Computed values

| Formula | Symmetry | System | Method | Remark | ΔE vs. the FM-initialized calculation [meV per Co atom] |
|---|---|---|---|---|---|
| SnCoAg₂ | Pm | no spin | r2SCAN+rVV10 | doubtful: it includes the strain energy of another functional's geometry | 367.8 |
| PdCo₃ | Imm2 | no spin | PBE | doubtful: it includes the strain energy of another functional's geometry | 362.3 |